Simulation summary

Formula  System  Theory  Remark  Smallest bonded Zn–O distance [Å]  Distance from Zn to its farthest bonded O neighbor [Å]  Zn–O(ads) bond length [Å]
bare amorphous InGaZnO4  surface Zn atom (bonded to 3 O, and to O of the adsorbate; 1.6 Å below the adsorbate-free surface's top heavy atom) beside intact adsorbed MeOH, coverage 0.86 per nm²  r2SCAN+rVV10  one small patch, and a learned potential made the glass  1.89  2.02  2.02